DFT results

G0W0 with spin-orbit coupling run on MgN4Ta2 in Cmcm, no. 63 finished: theoretical E_g = 1.25 eV
hybrid DFT (HSE06) run on Ba4Nb2O12W in R3m, no. 160 finished: theoretical E_g = 4.18 eV
DD-r2SCANH with spin-orbit coupling run on B4Ga8O18 in Cm, no. 8 finished: theoretical E_g = 6.76 eV; vs experiment: B4Ga8O18 (C2/m): band gap 4.46 eV (powder, sol-gel synthesis)
DFT (r2SCAN) run on ordered ZrSn0.125Si0.875O4 in I-4, no. 82 finished: theoretical E_g = 4.63 eV
r2SCAN0 run on Ca7CdO16 in P1, no. 1 finished: theoretical E_g = 6.04 eV
hybrid DFT (HSE06) run on Ba12NiO28Ru3 in P1, no. 1 finished: theoretical E_g = 0.22 eV
hybrid DFT (HSE06) run on Rb2Se2 in P-62m finished: theoretical E_g = 1.87 eV
hybrid DFT (HSE06) run on CaO8P2Sr2 in R-3m, no. 166 finished: theoretical E_g = 7.41 eV